Simulation summary

Within G0W0@ωB97X-D3(BJ)//ωB97X-D3(BJ), gaseous GaFCl2 (name: dichlorofluorogallium) (remark: not checked against measurements) is found to have a binding energy of occupied level 2 (counted from the highest, with levels of like energy grouped) of 12.8 eV, a binding energy of occupied level 3 (counted from the highest, with levels of like energy grouped) of 13.1 eV, a binding energy of occupied level 4 (counted from the highest, with levels of like energy grouped) of 13.7 eV, a binding energy of occupied level 5 (counted from the highest, with levels of like energy grouped) of 15.0 eV, a binding energy of occupied level 6 (counted from the highest, with levels of like energy grouped) of 15.1 eV and a binding energy of occupied level 7 (counted from the highest, with levels of like energy grouped) of 15.2 eV. Within G0W0@ωB97X-D3(BJ)//ωB97X-D3(BJ), gaseous Ga(NMe2) (name: (dimethylamido)gallium) (remark: not checked against measurements) is found to have a binding energy of occupied level 2 (counted from the highest, with levels of like energy grouped) of 8.7 eV, a binding energy of occupied level 3 (counted from the highest, with levels of like energy grouped) of 12.7 eV, a binding energy of occupied level 4 (counted from the highest, with levels of like energy grouped) of 13.0 eV, a binding energy of occupied level 5 (counted from the highest, with levels of like energy grouped) of 13.8 eV, a binding energy of occupied level 6 (counted from the highest, with levels of like energy grouped) of 15.0 eV and a binding energy of occupied level 7 (counted from the highest, with levels of like energy grouped) of 15.3 eV. Within G0W0@ωB97X-D3(BJ)//ωB97X-D3(BJ), gaseous AlF2I (name: difluoroiodoaluminium) (remark: not checked against measurements) is found to have a binding energy of occupied level 2 (counted from the highest, with levels of like energy grouped) of 12.7 eV, a binding energy of occupied level 3 (counted from the highest, with levels of like energy grouped) of 15.4 eV, a binding energy of occupied level 4 (counted from the highest, with levels of like energy grouped) of 15.9 eV, a binding energy of occupied level 5 (counted from the highest, with levels of like energy grouped) of 16.6 eV, a binding energy of occupied level 6 (counted from the highest, with levels of like energy grouped) of 17.6 eV and a binding energy of occupied level 7 (counted from the highest, with levels of like energy grouped) of 21.9 eV. gaseous Ga(allyl) (name: (allyl)gallium) was studied in G0W0@ωB97X-D3(BJ)//ωB97X-D3(BJ) (remark: not checked against measurements), where its binding energy of occupied level 2 (counted from the highest, with levels of like energy grouped) equals 9.0 eV, its binding energy of occupied level 3 (counted from the highest, with levels of like energy grouped) equals 12.8 eV, its binding energy of occupied level 4 (counted from the highest, with levels of like energy grouped) equals 13.3 eV, its binding energy of occupied level 5 (counted from the highest, with levels of like energy grouped) equals 13.4 eV, its binding energy of occupied level 6 (counted from the highest, with levels of like energy grouped) equals 14.7 eV and its binding energy of occupied level 7 (counted from the highest, with levels of like energy grouped) equals 16.2 eV.